PET-OMat-S (machine-learned potential) predicts that the (11-20) face of Al5PAs4 (#160) (8.0 Å thick film) has a γ_surf of 0.72 J m⁻².

DFT-LDA predicts that the (11-20) face of KCaCO3F (#187) (12.9 Å thick film) (remark: doubtful: it includes the strain energy of another functional's geometry) has a γ_surf of 0.56 J m⁻².

r2SCAN meta-GGA gives the (100) surface of ZrGeO4 (C2/m) (16.9 Å film) a γ_surf of 0.68 J m⁻².

DFT (PBEsol) gives the (0001) face of AgMg3 (#194) (7.3 Å thick film) a γ_surf of 0.80 J m⁻².

DFT (PBE) predicts that the (110) surface of TaNiSi (F-43m) (4.0 Å film) (remark: doubtful: it includes the strain energy of another functional's geometry) has a γ_surf of 2.02 J m⁻².

EAM (force field) gives the (110) face of fcc Cu (5.1 Å thick film) a γ_surf of 1.47 J m⁻². As measured, Cu (Fm-3m) has a mean surface energy of 1.72 J/m² (polycrystal).

PET-OMat-S (machine-learned potential) gives the (010) face of Hg2ZnTe3 (#44) (13.3 Å thick film) a γ_surf of 0.11 J m⁻².

PET-OMat-S+D3(BJ) (machine-learned potential) predicts that the (100) face of Ga2AlNAs2 (#119) (3.8 Å thick film) has a γ_surf of 0.68 J m⁻².

DFT (PBE) gives the (11-20) surface of alpha-LiAlO2 (R-3m) (4.2 Å film) a γ_surf of 2.10 J m⁻².

PET-MAD-S 1.6 (machine-learned potential) gives the (11-20) face of TiWC (#156) (6.0 Å thick film) a γ_surf of 3.72 J m⁻².

r2SCAN+D4 predicts that the (11-20) surface of rhombohedral LaAlO3 (R-3c) (10.7 Å film) has a γ_surf of 1.70 J m⁻².

vdW-DF predicts that the (010) face of Ga4AlAs5 (#8) (4.1 Å thick film) (remark: doubtful: it includes the strain energy of another functional's geometry) has a γ_surf of 0.51 J m⁻².